rhombohedral CrSb3S8 (space group R-3m), freestanding sheet, 1L / vdW-DF-C09 / energy of cleavage 0.4 J/m²
tetragonal LaTaO4 (space group I41/a), (101) surface plane, 4.9-Å-thick slab / PBEsol / ionization potential 6.9 eV
LaPdIn2, (001) film, about 11 Å thick, with Sn for the outermost In / PBEsol / density of states within about 0.2 eV of the Fermi energy 0.658 states/eV per atom
monoclinic La2Te5 (space group P21/m), Cl incorporated on the Te sublattice (site 5 of 5), sublattice concentration 1/20 / r2SCAN+D3(BJ) / density of states within about 0.4 eV of the Fermi energy 0.253 states/eV per atom
tetragonal K3VO4 (space group I-42m), (100) surface plane, 5.6-Å-thick slab / r2SCAN+rVV10 / conduction band minimum below the vacuum level 0.5 eV
monoclinic Bi2InSe4Cl (space group C2/m), neutral missing Se atom (next to 1 Bi and 2 In), calculated in a cell of 24 atoms / r2SCAN (remark: doubtful: it relaxed to a cell whose proportions differ from the given one's by over 8%) / calculated largest spacing between adjacent energy levels near the Fermi level 1.110 eV / calculated energy gap between occupied and unoccupied states 0.000 eV
V5RhPt4 (space group P4/mmm) / r2SCAN / density of states within about 0.2 eV of the Fermi energy 0.721 states/eV per atom
trigonal ScIn2Ga3N6 (space group P3m1), C incorporated on the N sublattice (next to 3 Ga and 1 Sc), sublattice concentration 1/24 / DD-RSH-CAM / calculated largest spacing between adjacent energy levels near the Fermi level 1.504 eV / calculated energy gap between occupied and unoccupied states 1.504 eV / total spin magnetic moment of the cell 1 μB / largest single-site spin moment (m_max) 0.535 μB
Y2PtGa2, (010)-cut slab, about 8 Å thick, orientation given in the ordered crystal's axes, with lead in place of the outermost gallium / r2SCAN / work function Φ 3.8 eV
CuBiSe2 (space group Pnma) / PBEsol / enthalpy of formation -0.2 eV per atom [lab value: CuBiSe2 (phase not stated): formation enthalpy -105.9 kJ/mol (298 K, EMF)]
InAu2SnBi (space group C2/m), (010) surface, 8.9 Å film / r2SCAN (remark: doubtful) / density of states within about 0.2 eV of the Fermi energy 0.307 states/eV per atom
RuIr5Ga4 (space group P4/mmm) / HSE06 / density of states within about 0.2 eV of the Fermi energy 0.344 states/eV per atom
tetragonal Cs2NiCl5 (space group I4mm) / SOGGA / θD from the mean sound velocity 141.8 K
tetragonal Cd4ZnS4Te (space group I-4m2), (100) surface plane, 8.3-Å-thick slab / r2SCAN / specific surface energy 0.4 J/m²
hexagonal PdAuO2 (space group P63/mmc), Ga incorporated on the Au sublattice, sublattice concentration 1/8 / TM / density of states within about 0.4 eV of the Fermi energy 0.551 states/eV per atom
monoclinic HfPtSe2Te2 (space group Cm), freestanding sheet, number of layers: 2 / LDA (remark: doubtful) / work function Φ 5.1 eV